Within r2SCAN+rVV10, La₅PtSe₄ [I4/mmm] is found to have an electrons per atom (filled shells, Se 4p) of 4.4 and a band centre from the Fermi level (filled shells, Se 4p) of -4.36 eV.
Within r2SCAN+rVV10, DyScSb [P4/nmm] is found to have an electrons per atom (filled shells, Dy 5d) of 2.3, a band centre from the Fermi level (filled shells, Dy 5d) of -1.97 eV, an electrons per atom (filled shells, Sc 3d) of 1.9, a band centre from the Fermi level (filled shells, Sc 3d) of -1.28 eV, an electrons per atom (filled shells, Sb 5s) of 1.5 and a band centre from the Fermi level (filled shells, Sb 5s) of -9.97 eV.